Relaxed structures from a DFT study of the gas-phase protolysis CoCl2 + H2O2 → Co(OOH)Cl + HCl

They can include metastable forms and fragments. Learned potentials proposed many of the starting structures.

A free molecule (1 Cl, 1 Co, 1 H and 2 O atoms, quartet), relaxed in ωB97X-D3(BJ):
5
pbc="F F F"
Co -0.035 -0.82 0.309
Cl 0.02 -2.886 -0.139
O -0.387 0.861 0.892
O 0.494 1.183 -0.228
H -0.093 1.662 -0.834

The reactants' complex (2 Cl, 1 Co, 2 H and 2 O atoms, quartet), relaxed in ωB97X-D3(BJ):
7
pbc="F F F"
Co 0.047 -1.065 0.777
Cl -0.848 -2.814 -0.073
Cl 0.671 0.458 2.191
O 0.281 1.565 -0.731
H 0.424 1.586 0.242
O 0.121 0.159 -0.941
H -0.696 0.112 -1.464
